Simulation summary

Task: estimate the r2SCAN meta-GGA result for vanadium (V, which isn't a vacancy) on Ge's site in rutile GeO2 (P42/mnm) (net spin 0 μB at charge +1 and 1 μB at charge 0) (remark: such values missed their lab check).
Answer: spectral width of the emission at T = 0 K (e⁻ capture, initial q = +1) 0.56 eV

Q: What does HISS give for W in an interstitial position (W(i)) in α-alumina (spin magnetic moments of 1 and 0 μB in charge states -1 and -2, respectively) (remark: one charge is never the lowest (negative U); such values missed their lab check)?
A: The PL FWHM (0 K, hole capture, initial charge -2) is 0.70 eV.

Task: estimate the HISS result for W in an interstitial position (W(i)) in zinc-blende gallium arsenide (F-43m) (spin magnetic moments of 3 and 2 μB in charge states +3 and +2, respectively) (remark: such values missed their lab check).
Answer: spectral width of the emission at T = 0 K (e⁻ capture, initial q = +3) 0.13 eV

Q: What does DD-r²SCAN give for a N–Ta defect pair (N(O)–Ta(Hf)) in monoclinic hafnium oxide (4-fold Hf-coordinated O site, mean distance 2.20 Å, total magnetic moment 1 μB for q = -1 and 2 μB for q = -2) (remark: the pair isn't bound at some charges; the host also self-traps holes; such values missed their lab check)?
A: The PL FWHM (0 K, hole capture, initial charge -2) is 0.54 eV.

Q: What does r2SCAN meta-GGA give for a Ti–vacancy defect pair (Ti(Si)–V(N)) in β-silicon nitride (3-fold Si-coordinated N site, mean distance 1.74 Å, total magnetic moment 1 μB for q = -2 and 2 μB for q = -3) (remark: the spin is unsure; such values missed their lab check)?
A: The PL FWHM (0 K, hole capture, initial charge -3) is 0.53 eV.

Q: What does r2SCAN meta-GGA give for an As–Pt defect pair (As(Si)–Pt(Si)) in diamond cubic silicon (Fd-3m) (spin magnetic moments of 1 and 2 μB in charge states 0 and -1, respectively) (remark: the spin is unsure; one charge would lose its carrier to a band; such values missed their lab check)?
A: The PL FWHM (0 K, hole capture, initial charge -1) is 0.07 eV.

Q: What does r2SCAN meta-GGA give for a P–vacancy defect pair (P(C)–V(C)) in 4H-silicon carbide (on two quasi-cubic C lattice sites, total spin moment 0 μB in the +3 charge state and 1 μB in the +2 charge state) (remark: the pair isn't bound at some charges; such values missed their lab check)?
A: The spectral width of the emission at T = 0 K (e⁻ capture, initial q = +3) is 0.38 eV.

Q: What does HSE06 hybrid DFT give for Al on the N site (Al(N)) in wurtzite aluminum nitride (spin-polarized, total moment 1 μB at charge state +3 and 0 μB at charge state +2, not the lowest-energy structure but a metastable one at charge state +2) (remark: one charge is never the lowest (negative U); such values missed their lab check)?
A: The spectral width of the emission at T = 0 K (e⁻ capture, initial q = +3) is 0.52 eV and the PL FWHM (0 K, hole capture, initial charge +2) is 0.52 eV.

Task: estimate the HISS result for a vanadium-for-Y substitution in cubic yttrium oxide (6-fold O-coordinated Y site, mean distance 2.28 Å, total magnetic moment 2 μB for q = 0 and 3 μB for q = -1) (remark: the host also self-traps holes; such values missed their lab check).
Answer: PL FWHM (0 K, hole capture, initial charge -1) 0.66 eV

Task: estimate the HSE06 hybrid DFT result for an As–As defect pair (As(N)–As(N)) in wurtzite gallium nitride (P63mc) (spin magnetic moments of 1 and 0 μB in charge states +1 and 0, respectively) (remark: such values missed their lab check).
Answer: spectral width of the emission at T = 0 K (e⁻ capture, initial q = +1) 0.38 eV and PL FWHM (0 K, hole capture, initial charge 0) 0.33 eV

Q: What does HSE06 hybrid DFT give for Sn on La's site in hexagonal La2O3 (P-3m1) (net spin 1 μB at charge 0 and 0 μB at charge -1) (remark: one charge is never the lowest (negative U); such values missed their lab check)?
A: The spectral width of the emission at T = 0 K (e⁻ capture, initial q = 0) is 0.53 eV.

Q: What does HISS give for an As-for-O substitution (As(O)) in baddeleyite (zirconia) (3-fold Zr-coordinated O site, mean distance 2.09 Å, total magnetic moment 0 μB for q = +5 and 1 μB for q = +4, metastable configuration for q = +4) (remark: it has rearranged away from the named sites; one charge is never the lowest (negative U); such values missed their lab check)?
A: The spectral width of the emission at T = 0 K (e⁻ capture, initial q = +5) is 0.49 eV.